Computed values

C10H6Cl2N2S2 (space group P-1) by DD-RSH-CAM => calculated E_gap 4.88 eV
Au2BiInNi (space group P3m1) by HISS => volume 22.5 A^3/atom
Cd5HgO6 (space group C2/m), (001) plane strained biaxially by +0.8% by PBEsol => density of states within about 0.4 eV of the Fermi energy 0.294 states/eV per atom, strain-induced change in total energy 0.904 meV atom⁻¹, average of the two in-plane principal stresses (tension taken as positive) 1.412 GPa
CuZr2Sb3 (space group P-4m2), -1% biaxial strain in the (001) plane by PBEsol => calculated E_gap 0.00 eV
CdRu4Y6Zn (space group P4/mmm), P = 3 GPa by r2SCAN => calculated E_gap 0.00 eV
C12H10Cl2ZnN2O4 (space group P-1) by vdW-DF-cx (remark: doubtful: it includes the strain energy of another functional's geometry) => formation energy -0.42 eV atom⁻¹
AuNb (space group P4/mmm) by MACE-MPA-0 (machine-learned potential) (remark: without LO-TO splitting) => highest-frequency Γ mode without LO–TO splitting 168 cm^-1
As2Cd (space group Pna2_1) by r2SCAN => volume 27.5 A^3/atom
S4Se2Ta2W (space group P3m1) by vdW-DF3-opt2 => volume 20.2 A^3/atom
Cd2HgS2Te (space group Cm) by PET-OMat-S (machine-learned potential) => volume 29.5 A^3/atom
Ba2IrO6Zn (space group Fm-3m) by PBEsol+SOC (remark: doubtful) => magnetic moment 0.15 μB per atom
F6InV (space group Fm-3m) by r2SCAN => magnetic moment 0.25 μB per atom
BiInNa (space group P1) by PET-OMAD-S (machine-learned potential) => formation energy -0.20 eV atom⁻¹
Ag2MgSe3SiTe (space group Cm) by LDA (remark: doubtful: it includes the strain energy of another functional's geometry) => formation energy -0.36 eV atom⁻¹
CBrAs (space group R3m) by LDA => electron effective mass m* 0.77 m_0
F2OTh (space group Pmmn) by HSE06 => electron effective mass m* 1.96 m_0
AuPt9Sn2 (space group P4/mmm), (001) plane strained biaxially by +1% by HSE06 => volume 16.1 A^3/atom
Ag2FeCuBi2O8 (space group P-4) by HSE06 => magnetic moment 0.21 μB per atom
Ag3La4Pd (space group Pmm2) by LDA (VWN) => density of states within about 0.2 eV of the Fermi energy 1.003 states/eV per atom
As4GaIn3 (space group Amm2), (001) plane strained biaxially by +4.5% by r2SCAN => strain-induced change in total energy 33.36 meV atom⁻¹, average of the two in-plane principal stresses (tension taken as positive) 4.011 GPa
WNb2S4Se2 (space group P3m1) by r2SCAN+D3(BJ) => density of states within about 0.2 eV of the Fermi energy 0.653 states/eV per atom
I4KTl3 (space group Cmmm) by LDA => Voigt–Reuss–Hill shear modulus 8.11 GPa, Young's modulus (Voigt–Reuss–Hill average) 21.55 GPa, polycrystalline Poisson's ratio ν (Hill average) 0.329, vL (polycrystal) 2.276 km/s, shear sound speed (polycrystalline) 1.149 km/s
Al3Pt2U (space group P6/mmm) by MACE-MPA-0 (machine-learned potential) (remark: not the ground state) => bulk modulus K 139 GPa
GaPdPt2Sc4 (space group R-3m), -1.5% uniaxial strain parallel to [0001] by r2SCAN => a-axis length 4.690 Å, unit-cell parameter c 22.54 Å, D_calc 8.657 g/cm3, average nearest-neighbor distance 2.806 Å, shortest Sc–X distance (X in the first shell) 2.768 Å, longest Sc–X distance (X = first-shell neighbor) 3.292 Å
AlGa3Ta4 (space group Pmm2) by HSE06 => density of states within about 0.2 eV of the Fermi energy 0.195 states/eV per atom, Voigt–Reuss–Hill shear modulus 75.13 GPa, Young's modulus (Voigt–Reuss–Hill average) 197.8 GPa, polycrystalline Poisson's ratio ν (Hill average) 0.317, vL (polycrystal) 4.783 km/s, shear sound speed (polycrystalline) 2.477 km/s
Ca2Au2Ga3Al (space group Cm), +3.6% uniaxial strain along [100] by rVV10 => density of states within about 0.2 eV of the Fermi energy 0.300 states/eV per atom
AlCu5Hg2 (space group I4/mmm) by HSE06 (remark: without LO-TO splitting) => highest-frequency Γ mode without LO–TO splitting 278 cm^-1
KLaHf2O6 (space group Amm2), at 2.5 GPa by PBEsol => calculated E_gap 3.48 eV
Ca2GaN2Tl (space group P4mm) by r2SCAN => 589 nm reflectivity 25.87 %, optical constant n at 589 nm 1.907, absorption index k at 589 nm 1.356, optical constant n at 193 nm 1.308, absorption index k at 193 nm 1.642
CoHf8Pd3 (space group P4/mmm) by PBEsol+DMFT => maximum long-time d-shell magnetic moment in the paramagnetic phase 0.500 μ_B, largest instantaneous d-electron local moment 1.490 μ_B, ratio of the quasiparticle effective mass to the band mass 1.217
AgY (space group Cmcm) by SCAN+rVV10 => density of states within about 0.2 eV of the Fermi energy 0.789 states/eV per atom, average Fermi velocity 3.657 10⁵ m/s
Al2Ti5V (space group R-3m) by PBEsol => D_calc 4.529 g/cm3, average nearest-neighbor distance 2.696 Å, a-axis length 4.474 Å, unit-cell parameter c 21.84 Å, mean distance d_avg of the 8 nearest atoms from the Ti site 2.743 Å